1. TiB2 in P6/mmm, F trapped at a vacancy of Ti, F next to 1 B: r2SCAN meta-GGA vibrational energy ħω of F in the fixed host (lowest of three modes) 43 meV, vibrational energy ħω of F in the fixed host (middle of three modes) 46 meV, vibrational energy ħω of F in the fixed host (highest of three modes) 57 meV
2. amorphous In-Ga-Zn-O (In:Ga:Zn = 3:2:1), In atom (bonded to 6 O; 2.56 Å from the defect) at interstitial H (charge -1; as a hydroxyl; nearest metals Ga at 2.3 Å, In at 2.3 Å, In at 2.6 Å, In at 2.9 Å and Ga at 2.9 Å): r2SCAN meta-GGA (remark: not checked against measurements; a learned potential made the glass; it may ionize in a larger cell; metals trap two of the electrons, and in HSE06 such forms are almost never as stable as charge +1; without the cell's charged background, about 0.2 eV higher per unit of positive charge; with the core hole its sign may differ) initial-state In 1s binding-energy shift (relative to its element's mean in the defect-free film) -0.41 eV, initial-state In 1s binding-energy shift (relative to the same atom without the defect) -0.36 eV
3. Al(N(CH3)2)2(iPr-amd) adsorbed on Al/Cu-terminated θ-CuAl2(101), iPr-amd: N,N'-diisopropylacetamidinate: rev-vdW-DF2 zero-point energy change on adsorption 0.1 eV, net Bader charge on the adsorbate -0.38 e, work function change on adsorption (one adsorbate per 1.88 nm²) -1.36 eV, highest harmonic wavenumber of the adsorbate 3088 cm-1
4. wurtzite GaN in P63mc, As on N's site next to Sc on Ga's site, charge +2, spin 1, about Cs symmetry, nucleus: Sc with 4 N at 2.04 to 2.26 Å, 1 As at 2.52 Å and 3 Ga at 2.73 Å, part of the defect, 2.52 Å from the atom with the most spin: DD-PBE0 on HSE06 geometries net spin on the atom (in its Voronoi cell) -0.003 electrons